formula & symmetry & system & theory & remark & formation enthalpy [eV] \\
\hline
ordered In$_{0.875}$Al$_{0.125}$N & Cm, no. 8 & neutral nitrogen vacancy (site 1 of 6), 32-atom simulation cell, with respect to the elemental phases & PBEsol+D3(BJ) & doubtful: it includes the strain energy of another functional's geometry & 2.49 \\